DFT results

crystal	symmetry	functional	result
cubic hafnium germanide HfGe	Fm-3m, No. 225	DFT-PBEsol	near-Fermi-level density of states (DOS, window half-width ≈ 0.2 eV) 0.271 states/eV per atom; average Fermi velocity 4.694 10⁵ m/s; shear modulus (VRH average) 50.82 GPa; modulus of elasticity (Hill average) 134.4 GPa; stiffness matrix element C11 301.9 GPa; stiffness matrix element C12 37.75 GPa
orthorhombic intermetallic Fe2Co3Ni3	Fmmm, No. 69	DFT-PBEsol	near-Fermi-level density of states (DOS, window half-width ≈ 0.2 eV) 0.836 states/eV per atom; spin polarisation in the vicinity of the Fermi level -59.22 %; shear modulus (VRH average) 107.0 GPa; modulus of elasticity (Hill average) 276.3 GPa; largest local spin magnetic moment μ_spin 2.654 μ_B